Computed values

formula & space group & system & functional & remark & result \\
\hline
monoclinic hafnium dioxide & P2$_{1}$/c, No. 14 & fluorine–hydrogen defect pair ($\mathrm{F_{i}}$–$\mathrm{H_{i}}$), net spin 1 μB at charge -1 and 0 μB at charge -2, in a metastable form at charge -2 & DFT (r2SCAN) & one charge is never the lowest (negative U); the pair isn't bound at some charges; one charge would lose its carrier to a band; such energies were too low in their lab check & E$_{abs}$ for electron photoemission to the conduction band from q = -2 (vertical) 0.20 eV \\
aqueous conversion of [Mg(C2H4O7P2)(H2O)4]²⁻ (octahedral, singlet, ligand bound by 2 phosphoryl O, protonated at alcohol O) to [Mg(C2H4O7P2)(H2O)3]²⁻ (square pyramidal, singlet, ligand bound by 2 phosphoryl O, protonated at alcohol O) & - & balanced by liquid water; ligand, in any protonation state: 1-hydroxyethane-1,1-diphosphonate & ωB97M-V/SMD//B3LYP-D4 with no outer waters & not checked against measurements & ΔG⦵ at 25 °C 10.7 kJ/mol \\
SiCl$_{3}$F* → SiCl$_{3}$* + F* on the Si-terminated C54-TiSi$_{2}$(111) surface & - & - & harmonic transition-state theory on optB88-vdW//rev-vdW-DF2 & the same calculation in rev-vdW-DF2 missed its lab check on barriers; DFT didn't follow the whole path & log10 k$_{fwd}$ (s⁻¹) at 200 °C 3.9; log10 k$_{fwd}$ (s⁻¹) at 300 °C 5.3; log10 k$_{fwd}$ (s⁻¹) at 400 °C 6.3; log10 of the reverse reaction rate per site in s⁻¹ at unit coverages and 300 °C 2.3; reactive sticking coefficient at 300 °C (log10) -7.0 \\
antiparallel bilayer of HfSe2 on ZrSe2 midway between AbC AcB and AbC BaC stacking & - & sites lettered from the bottom, anions in capitals, strained to a common lattice & rev-vdW-DF2 & not checked against measurements & electrostatic potential difference (vacuum above minus vacuum below) 39.9 mV \\